{"formula": "Rb2KZrTeBrF4", "sg": "I4mm", "xc": "HSE06 hybrid DFT", "calculated band gap [eV]": 4.02}